## HfO₂(010) [Pbca] on orthorhombic AlGaN₂(100) [wurtzite (11-20)]
r2SCAN+rVV10 with HSE06 band edges results
valence offset (film less substrate): -1.30 eV
conduction offset (film less substrate): 0.32 eV

## tetragonal InGaP₂(001) [zincblende (100)] on tetragonal CdSnP₂(100), lattice match 4
r2SCAN+rVV10 with HSE06 band edges results
remark: not checked against measurements
valence offset (film less substrate): -0.02 eV
conduction offset (film less substrate): 0.56 eV

## cubic PbSe(111) on hexagonal Li₃P(101̄0)
r2SCAN+rVV10 with HSE06 band edges results
valence offset (film less substrate): 0.54 eV

## tetragonal AgAlS₂(101) on tetragonal AgGaS₂(101)
r2SCAN+rVV10 results
remark: not checked against measurements
valence offset (film less substrate): -0.25 eV
conduction offset (film less substrate): 0.70 eV

## tetragonal ScVO₄(110) on orthorhombic LaInO₃(110)
r2SCAN+rVV10 with HSE06 band edges results
valence offset (film less substrate): -1.19 eV
conduction offset (film less substrate): -1.40 eV

## P63/mmc BN(0001) on R-3 CaPdF6(12-32)
r2SCAN+rVV10 with HSE06 band edges results
valence offset (film less substrate): 2.75 eV
conduction offset (film less substrate): 3.83 eV

## orthorhombic InPO₄(010) on orthorhombic Ca₂SiO₄(100)
r2SCAN+rVV10 with HSE06 band edges results
valence offset (film less substrate): -1.19 eV
conduction offset (film less substrate): -2.59 eV

## tetragonal CuInS₂(101) on tetragonal AgGaS₂(101)
HSE06 results
remark: not checked against measurements
valence offset (film less substrate): 0.61 eV
conduction offset (film less substrate): -0.48 eV

## tetragonal NiF₂(100) on tetragonal Ca₄Sb₂O(001)
r2SCAN+rVV10 with HSE06 band edges results
valence offset (film less substrate): -3.55 eV
conduction offset (film less substrate): 1.07 eV

## t-ZrO₂(100) on chalcopyrite CaGeN₂(100)
r2SCAN+rVV10 with HSE06 band edges results
valence offset (film less substrate): -1.89 eV
conduction offset (film less substrate): -0.21 eV

## tetragonal Bi₂O₂Se(101) on hexagonal CuScO₂(101̄0)
r2SCAN+rVV10 with HSE06 band edges results
valence offset (film less substrate): 0.57 eV

## Fm-3m YN(100) on R-3m Bi2Se3(0001)
r2SCAN+rVV10 with HSE06 band edges results
valence offset (film less substrate): 0.63 eV

## cubic CuBr(110) on tetragonal AlGaAs₂(100) [zincblende (110)], lattice match 3
HSE06 results
remark: this method missed its lab check
valence offset (film less substrate): -0.49 eV
conduction offset (film less substrate): -0.08 eV

## tetragonal MgSiAs₂(110) on tetragonal AgGaS₂(110)
HSE06 results
remark: not checked against measurements
valence offset (film less substrate): 0.82 eV
conduction offset (film less substrate): 0.29 eV

## cubic CdTe(110) on rhombohedral GaBO₃(101̄1)
r2SCAN+rVV10 with HSE06 band edges results
valence offset (film less substrate): 3.27 eV
conduction offset (film less substrate): -1.75 eV

## cubic AlAs(100) on trigonal MgBe₂N₂(101̄1)
r2SCAN+rVV10 with HSE06 band edges results
valence offset (film less substrate): 1.07 eV
conduction offset (film less substrate): -2.38 eV